Calculated properties

crystal & symmetry & case & expt. & method & theoretical E$_{g}$ [eV] \\
\hline
MgCdSe2 & I-42d & - & - & MVS & 2.87 \\
RhGa & Pm-3m & on the lattice of CoGa & - & HISS & 0.00 \\
tristrontium aluminate & I4/mmm & +1.6% biaxial strain in the (001) plane, other dimensions held & unstrained Sr3Al2O6 (Pa-3): band gap = 6.3 eV & hybrid DFT (HSE06) & 3.54 \\
Y$_{2}$CN$_{2}$O$_{2}$ & P6$_{3}$/mmc & - & - & hybrid DFT (HSE06) & 5.18 \\